Simulation summary

- NbTiMoN3 (Amm2), +0.8% biaxial strain in the (001) plane: r2SCAN density of states within about 0.2 eV of the Fermi energy 0.089 states/eV per atom, strain energy E_s 2.921 meV/atom, mean in-plane stress σ_∥ (positive = tensile) 6.091 GPa